Computed values

A Cu_Zn center (site 4 of 5) in Mg3S5Se3Zn5 (space group Pm) (substituted fraction x = 1/10) was studied in r²SCAN+D3(BJ) (remark: doubtful: the moment doesn't fit the electron count, so bands are partly filled on this k-mesh), where its net spin moment of the cell equals 0.778 μB and its largest spin moment on one atom equals 0.282 μB.
Sn substituting for Ga in GeGa2O4 (space group Ama2) (1 in 12) was studied in r²SCAN, where its net spin moment of the cell equals 1 μB and its largest spin moment on one atom equals 0.211 μB.
Within r²SCAN+rVV10, rhenium on the tin site in orthorhombic strontium orthostannate (space group Cmce) (1/4 substitution) is found to have a net spin moment of the cell of 3 μB and a largest spin moment on one atom of 1.658 μB.
An As_O center (2-fold site) in monoclinic O4WZn (substituted fraction x = 1/16) was studied in r²SCAN, where its net spin moment of the cell equals 1 μB and its largest spin moment on one atom equals 0.355 μB.
An As_P center in CrNi5P (space group P4/mmm) (substituted fraction x = 1/4) was studied in HSE, where its net spin moment of the cell equals 13.19 μB and its largest spin moment on one atom equals 3.184 μB.
A Rb_Ba center (9-fold site) in Ba3O9Sc4 (space group R-3m) (doped with 16.7% rubidium) was studied in GGA-PBEsol (remark: doubtful: the moment doesn't fit the electron count, so bands are partly filled on this k-mesh), where its net spin moment of the cell equals 0.753 μB and its largest spin moment on one atom equals 0.138 μB.
Within r²SCAN, a V_Se× center (next to 2 Al and 1 P) in AlPSe3 (space group C2/m) (30-atom supercell) (remark: doubtful: the moment doesn't fit the electron count, so bands are partly filled on this k-mesh) is found to have a net spin moment of the cell of 1 μB and a largest spin moment on one atom of 0.337 μB.
Within r²SCAN+rVV10, a Rh_Zr center in GeO4Zr (space group I4_1/a) (substituted fraction x = 1/8) is found to have a net spin moment of the cell of 1 μB and a largest spin moment on one atom of 0.599 μB.
Within mBJ, a S_F center in CsCl-type FK (substituted fraction x = 1/16) is found to have a net spin moment of the cell of 1 μB and a largest spin moment on one atom of 0.703 μB.
A Nb_Si center in cubic perovskite O3SiSr (substituted fraction x = 1/8) was studied in SCAN, where its net spin moment of the cell equals 1 μB and its largest spin moment on one atom equals 0.761 μB.
Within AK13, a neutral Ge vacancy (next to 4 Ge) in Ge2Si (space group P31m) (36-atom cell) (remark: doubtful: the moment doesn't fit the electron count, so bands are partly filled on this k-mesh) is found to have a net spin moment of the cell of 0.501 μB and a largest spin moment on one atom of 0.163 μB.
A Li_i× center in Cl6HgInTl (space group P312) (27-atom supercell) was studied in mBJ (remark: doubtful), where its net spin moment of the cell equals 1 μB and its largest spin moment on one atom equals 0.172 μB.